Computed values

When AlInGa2N2As2 in Pm, monoclinic is calculated with DFT-PBEsol, the bulk modulus B is 104 GPa.
We ran MACE-MPA-0 (machine-learned potential) on Al5AsSb4 in R3m, rhombohedral and found that its bulk modulus B is 55 GPa.